First-principles data

Calculations on a surface Mo atom (bonded to 10 Mo, and to Ni and C of the adsorbate; 0.1 Å above the adsorbate-free surface's top heavy atom) beside reacted NiCp2 (split into C10H9Ni (on Mo) and H (on Mo)) on bare Mo(110) (coverage 0.89 per nm²) with RPBE ΔSCF on r2SCAN+rVV10 geometries (remark: its lab check passed, but had no case like this; other products may be lower) yield an E$_{B}$(Mo 3d5/2) (E$_{F}$ = 0, calibrated to one experimental line) of 227.83 eV and a ΔBE(Mo 3d5/2) vs. the substrate peak of -0.07 eV.